polar orthorhombic (Pca21) ZrO2 with Ca on 6.25% of the cation sites and Ta on 12.5% of the cation sites, stress-free, one quasi-random Zr26Ta4Ca2O64 cell, single domain, axis 1 the long one and 3 along the polarization as counted from fluorite | r2SCAN+rVV10 (remark: not checked against measurements) | C11 339 GPa | C22 375 GPa | C33 372 GPa | C23 128 GPa | C13 110 GPa | C12 133 GPa
polar orthorhombic (Pca21) Hf0.5Zr0.5O2 with Ba on 3.12% of the cation sites and Ta on 6.25% of the cation sites, stress-free, one quasi-random Zr15Hf14Ta2BaO64 cell, single domain, axis 1 the long one and 3 along the polarization as counted from fluorite | r2SCAN+rVV10 (remark: not checked against measurements) | C11 362 GPa | C22 380 GPa | C33 357 GPa | C23 126 GPa | C13 106 GPa | C12 144 GPa
gallium-doped Hf0.75Zr0.25O2 in the polar Pca2_1 phase, Ga on 12.5% of cation sites with compensating V_O on 3.12% of O sites, 0 GPa, Hf21Zr7Ga4O62 quasirandom supercell, single configuration, single domain, 1-axis on the long axis, 3-axis on the polarization vector as defined from cubic fluorite | r2SCAN+rVV10 (remark: not checked against measurements) | C11 319 GPa | C22 370 GPa | C33 374 GPa | C23 127 GPa | C13 94 GPa | C12 123 GPa
polar orthorhombic (Pca21) Hf0.5Zr0.5O2 with Y on 6.25% of the cation sites and H on 3.12% of the anion sites, stress-free, one quasi-random Hf15Zr15Y2O62H2 cell, single domain, axis 1 the long one and 3 along the polarization as counted from fluorite | r2SCAN+rVV10 (remark: not checked against measurements) | C11 377 GPa | C22 390 GPa | C33 381 GPa | C23 128 GPa | C13 114 GPa | C12 148 GPa
cation–anion codoped Pca2₁ Hf0.5Zr0.5O2 (Al on 3.12% of cation sites, H on 1.56% of anion sites), 0 GPa, Zr16Hf15AlO63H quasirandom supercell, single configuration, single domain, 1-axis on the long axis, 3-axis on the polarization vector as defined from cubic fluorite | HSE06 hybrid DFT (remark: not checked against measurements) | C11 350 GPa | C22 403 GPa | C33 394 GPa | C23 129 GPa | C13 100 GPa | C12 133 GPa